r2SCAN predicts that Cu9Ni2Pd (space group P4/mmm) has a mean Bader basin volume (Ni) of 11.5 Å³, a mean Bader basin volume (Pd) of 15.4 Å³ and a mean Bader basin volume (Cu) of 11.1 Å³. r²SCAN+rVV10 predicts that As3Ba8Br4Sb (space group R-3m) has a mean Bader basin volume (Ba) of 30.6 Å³, a mean Bader basin volume (Sb) of 55.7 Å³, a mean Bader basin volume (As) of 48.2 Å³ and a mean Bader basin volume (Br) of 44.7 Å³. r²SCAN+rVV10 predicts that Li2ScTe4Y (space group P2/m) has a mean Bader basin volume (Li) of 4.2 Å³, a mean Bader basin volume (Y) of 16.0 Å³, a mean Bader basin volume (Sc) of 12.0 Å³ and a mean Bader basin volume (Te) of 45.1 Å³. r²SCAN+rVV10 gives Bi2Mg2Zn (space group Ibam) a mean Bader basin volume (Mg) of 8.0 Å³, a mean Bader basin volume (Zn) of 19.0 Å³ and a mean Bader basin volume (Bi) of 45.1 Å³. r2SCAN gives CuGdRaS3 (space group Cmcm) a mean Bader basin volume (Ra) of 29.8 Å³, a mean Bader basin volume (Gd) of 16.3 Å³, a mean Bader basin volume (Cu) of 13.7 Å³ and a mean Bader basin volume (S) of 28.8 Å³. r2SCAN predicts that GaS5Sr2Zr (space group Cmc21) has a mean Bader basin volume (Sr) of 18.4 Å³, a mean Bader basin volume (Ga) of 12.5 Å³, a mean Bader basin volume (Zr) of 14.1 Å³ and a mean Bader basin volume (S) of 28.7 Å³. r²SCAN+rVV10 predicts that CdGeRb2Te4 (space group I-42m) has a mean Bader basin volume (Rb) of 27.2 Å³, a mean Bader basin volume (Cd) of 23.5 Å³, a mean Bader basin volume (Ge) of 19.9 Å³ and a mean Bader basin volume (Te) of 45.2 Å³. r2SCAN predicts that Au4CaGa2Sn (space group R-3m) has a mean Bader basin volume (Ca) of 14.0 Å³, a mean Bader basin volume (Au) of 25.2 Å³, a mean Bader basin volume (Ga) of 15.4 Å³ and a mean Bader basin volume (Sn) of 20.4 Å³. r2SCAN predicts that Ba2Ca6Ir (space group Fm-3m) has a mean Bader basin volume (Ba) of 45.2 Å³, a mean Bader basin volume (Ca) of 38.3 Å³ and a mean Bader basin volume (Ir) of 70.4 Å³. r2SCAN predicts that HfInO6Ru (space group P42nm) has a mean Bader basin volume (In) of 11.5 Å³, a mean Bader basin volume (Hf) of 10.1 Å³, a mean Bader basin volume (Ru) of 9.8 Å³ and a mean Bader basin volume (O) of 12.9 Å³. r2SCAN gives PdCu3Ga3 (space group P63/m) a mean Bader basin volume (Pd) of 17.5 Å³, a mean Bader basin volume (Cu) of 12.0 Å³ and a mean Bader basin volume (Ga) of 13.6 Å³. r²SCAN+U gives CaMo2O8Y (space group I-4) a mean Bader basin volume (Ca) of 11.3 Å³, a mean Bader basin volume (Y) of 12.0 Å³, a mean Bader basin volume (Mo) of 10.1 Å³ and a mean Bader basin volume (O) of 13.5 Å³. r2SCAN gives orthorhombic LaS2 a mean Bader basin volume (La) of 20.2 Å³ and a mean Bader basin volume (S) of 24.9 Å³. r²SCAN+rVV10 gives Bi2AlS4Cl (space group C2/m) a mean Bader basin volume (Bi) of 21.4 Å³, a mean Bader basin volume (Al) of 5.0 Å³, a mean Bader basin volume (S) of 26.0 Å³ and a mean Bader basin volume (Cl) of 26.8 Å³. r2SCAN gives Ge2ScY2 (space group Immm) a mean Bader basin volume (Y) of 18.3 Å³, a mean Bader basin volume (Sc) of 16.9 Å³ and a mean Bader basin volume (Ge) of 31.2 Å³. r2SCAN predicts that Ta2VFe5B2 (space group P4/mbm) has a mean Bader basin volume (Ta) of 12.6 Å³, a mean Bader basin volume (V) of 9.7 Å³, a mean Bader basin volume (Fe) of 11.5 Å³ and a mean Bader basin volume (B) of 8.2 Å³. r2SCAN gives Hf6CoAs2 (space group P-62m) a mean Bader basin volume (Hf) of 16.7 Å³, a mean Bader basin volume (Co) of 19.3 Å³ and a mean Bader basin volume (As) of 23.9 Å³. r2SCAN predicts that Sc4CoRh (space group C2/c) has a mean Bader basin volume (Sc) of 13.7 Å³, a mean Bader basin volume (Co) of 25.5 Å³ and a mean Bader basin volume (Rh) of 37.4 Å³. r2SCAN gives Ni3Pt (space group I4/mmm) a mean Bader basin volume (Ni) of 10.3 Å³ and a mean Bader basin volume (Pt) of 16.7 Å³. r²SCAN+rVV10 predicts that Bi2Se3 (space group P21/m) has a mean Bader basin volume (Bi) of 24.0 Å³ and a mean Bader basin volume (Se) of 34.8 Å³. r²SCAN+rVV10 gives C12H8N2O4S3 (space group P-1) a mean Bader basin volume (C) of 10.3 Å³, a mean Bader basin volume (H) of 6.0 Å³, a mean Bader basin volume (O) of 16.0 Å³, a mean Bader basin volume (N) of 6.9 Å³ and a mean Bader basin volume (S) of 24.1 Å³. r²SCAN+U gives O9Ti5 (space group P-1) a mean Bader basin volume (Ti) of 7.4 Å³ and a mean Bader basin volume (O) of 12.5 Å³. r²SCAN+U predicts that Ba2O6PuSb (space group C2/m) has a mean Bader basin volume (Ba) of 23.4 Å³, a mean Bader basin volume (Pu) of 17.2 Å³, a mean Bader basin volume (Sb) of 8.9 Å³ and a mean Bader basin volume (O) of 14.1 Å³. r2SCAN predicts that CsKPbO3 (space group Cmcm) has a mean Bader basin volume (Cs) of 37.4 Å³, a mean Bader basin volume (K) of 19.1 Å³, a mean Bader basin volume (Pb) of 16.7 Å³ and a mean Bader basin volume (O) of 18.1 Å³. r2SCAN gives In2K4O21Si8 (space group P21/c) a mean Bader basin volume (K) of 20.4 Å³, a mean Bader basin volume (In) of 13.0 Å³, a mean Bader basin volume (Si) of 2.8 Å³ and a mean Bader basin volume (O) of 17.9 Å³. r2SCAN predicts that Ba2GaSn3 (space group Pmm2) has a mean Bader basin volume (Ba) of 30.7 Å³, a mean Bader basin volume (Ga) of 29.4 Å³ and a mean Bader basin volume (Sn) of 38.0 Å³. r²SCAN+rVV10 gives Bi2Se2Te (space group Immm) a mean Bader basin volume (Bi) of 24.6 Å³, a mean Bader basin volume (Te) of 46.1 Å³ and a mean Bader basin volume (Se) of 35.3 Å³. r²SCAN+U predicts that La3O10Sr2Ti2 (space group Pm) has a mean Bader basin volume (Sr) of 16.4 Å³, a mean Bader basin volume (La) of 17.9 Å³, a mean Bader basin volume (Ti) of 7.1 Å³ and a mean Bader basin volume (O) of 13.5 Å³. r²SCAN+U+rVV10 predicts that BrCl4GaMn (space group C2/m) has a mean Bader basin volume (Mn) of 13.4 Å³, a mean Bader basin volume (Ga) of 10.9 Å³, a mean Bader basin volume (Br) of 38.8 Å³ and a mean Bader basin volume (Cl) of 31.9 Å³. r²SCAN+rVV10 predicts that HfNiTe2 (space group Cmce) has a mean Bader basin volume (Ni) of 13.4 Å³, a mean Bader basin volume (Hf) of 14.2 Å³ and a mean Bader basin volume (Te) of 34.9 Å³. r²SCAN+U predicts that CrO12Pu3Rb2 (space group C2/m) has a mean Bader basin volume (Rb) of 30.5 Å³, a mean Bader basin volume (Cr) of 7.4 Å³, a mean Bader basin volume (Pu) of 13.9 Å³ and a mean Bader basin volume (O) of 15.9 Å³. r2SCAN predicts that Cu2InY2 (space group P4/mbm) has a mean Bader basin volume (Y) of 16.3 Å³, a mean Bader basin volume (Cu) of 21.6 Å³ and a mean Bader basin volume (In) of 29.6 Å³.